| Compound | Space group | Method | Result |
|---|---|---|---|
| Li6BaPt6 | Immm | DFT-r2SCAN | bulk modulus 90 GPa |
| Ba4CaCu2O6(CO3) | No. 25 | r²SCAN+U+rVV10 | formation energy -2.4 eV per atom |